Simulation summary

[hybrid DFT (HSE06)] Ba2 Fe1 O5 Y1 (space group P2₁/c): theoretical band gap = 4.39 eV
[DFT (r2SCAN)] Ca1 Cu1 F6 Rb1 (space group Imma): net moment = 0.00 μB per atom
[hybrid DFT (HSE06)] LBO (LiB₃O₅) (space group Pna2₁): theoretical least direct gap = 8.35 eV, theoretical band gap with spin-orbit coupling = 8.35 eV [measured: band gap 7.78 eV (298 K, direct), optical gap 8.0 eV (single crystal, absorption edge at 155 nm)]
[DFT (r2SCAN)] ZrFeCoSi2 (space group I-4m2): mean Bader charge (Zr) = 1.74 e, mean Bader charge (Fe) = -0.64 e, mean Bader charge (Co) = -0.80 e, mean Bader charge (Si) = -0.15 e
[r²SCAN+U] Cu1 F4 K1 Rb1 (space group Cmcm): net moment = 0.00 μB per atom
[DFT (r2SCAN)] YCuOTe (space group P4/nmm): elastic constant (C11) = 170 GPa, elastic constant (C12) = 44.4 GPa, elastic constant (C13) = 52.5 GPa, elastic constant (C33) = 109 GPa, elastic constant (C44) = 17.5 GPa, elastic constant (C66) = 40.4 GPa
[hybrid DFT (HSE06)] Co1 O8 Sb1 Sr4 (space group Cmmm): theoretical band gap = 3.11 eV
[DFT (r2SCAN)] N1 Na5 O4 Os1 (space group Cmcm): hole mass (along c) = 3.8 m_e, hole mass (along a) = 43 m_e
[DFT (r2SCAN)] C2 Ti3 (space group C2/m): interband ε2 (0.5 eV) = 22, interband ε2 (0.75 eV) = 22, interband ε2 (1 eV) = 24, interband ε2 (1.25 eV) = 23, interband ε2 (1.5 eV) = 22, interband ε2 (2 eV) = 15
[DFT (r2SCAN)] Al1 Au2 Ga1 Sr1 (space group P4/nmm): energy of formation = -0.68 eV per atom
[DFT (r2SCAN)] Cu5 In1 Pt6 (space group P2/m): mean Bader basin volume (Pt) = 17.5 Å³, mean Bader basin volume (Cu) = 10.4 Å³, mean Bader basin volume (In) = 12.7 Å³
[DFT (r2SCAN)] Sr2NiSn6 (space group Amm2): unscreened plasma energy of free electrons = 4.32 eV, least unscreened plasma energy over polarisations = 1.57 eV, lowest plasmon = 12.62 eV, plasmonic quality −ε1/ε2 at 633 nm = 0.08, sunlight absorbed by an opaque piece = 40 %, daylight through a 10 nm film = 28 %
[DFT (r2SCAN)] Hf4CN (space group I41md): mean Bader charge (Hf) = 1.12 e, mean Bader charge (C) = -2.45 e, mean Bader charge (N) = -2.04 e
[DFT (r2SCAN)] Al3 Ge1 La2 (space group R3̄m): electrons per atom (filled shells, La 5d) = 2.3, band centre from the Fermi level (filled shells, La 5d) = -2.33 eV, electrons per atom (filled shells, La 4f) = 0.2, band centre from the Fermi level (filled shells, La 4f) = -1.49 eV, electrons per atom (filled shells, Al 3p) = 2.0, band centre from the Fermi level (filled shells, Al 3p) = -3.07 eV
[DFT (r2SCAN)] Ta (space group P63/mmc): nearest neighbours (Ta–Ta) = 2.66 Å
[r²SCAN+rVV10] C5H8N2O4S (space group P21/c): electron mass (at 4° from c) = 9.8 m_e, electron mass (along b) = 20 m_e, electron mass (at 4° from the normal to the bc plane) = 29 m_e
[r²SCAN shifted to the HSE06 gap] Cs1 Ge4 Li12 Na3 O16 (space group I4/m): refractive index at long wavelengths = 1.65, electronic permittivity = 2.74, refractive index at 589 nm = 1.67, birefringence at long wavelengths = 0.002, birefringence at 589 nm = 0.003, Abbe number = 51
[r²SCAN+rVV10 shifted to the HSE06 gap] Ca1 H12 O12 P6 Sn1 (space group R3̄): onset of direct absorption at 1 per μm = 6.28 eV, theoretical onset above band gap = 0.17 eV, onset of direct absorption at 10 per μm = 6.51 eV, direct absorption at 589 nm = 0.00 per μm, efficiency of an ideal solar cell 0.5 μm thick by direct absorption = 0.0 %
[r²SCAN+rVV10] C6H2CaO4S (space group Pbcm): bulk modulus = 52 GPa
[DFT (r2SCAN)] La3 Rh3 Si2 (space group Pnma): resistivity times mean free path along worst axis = 78.1 ×10⁻¹⁶ Ω m²
[DFT (r2SCAN)] NiCu3Au4 (space group Pmmm): interband ε2 (0.5 eV) = 58, interband ε2 (0.75 eV) = 29, interband ε2 (1 eV) = 27, interband ε2 (1.25 eV) = 24, interband ε2 (1.5 eV) = 19, interband ε2 (2 eV) = 12
[DFT (r2SCAN)] Ti1 W1 (space group I4/mmm): energy of formation = 0.02 eV per atom
[r²SCAN+rVV10 shifted to the HSE06 gap] Cl6 Cs1 Ho1 Sn1 (space group P312): refractive index at long wavelengths = 1.75, electronic permittivity = 3.07, refractive index at 589 nm = 1.80, birefringence at long wavelengths = 0.044, birefringence at 589 nm = 0.052, Abbe number = 23
[r²SCAN+rVV10] CaBr2·2H2O (space group C2/m): electron density of states mass = 0.40 m_e, effective density of conduction states at 300 K = 6.2e+18 per cm³, distance to the next conduction band = 0.50 eV, hole mass = 1.4 m_e, hole density of states mass = 4.8 m_e, effective density of valence states at 300 K = 2.7e+20 per cm³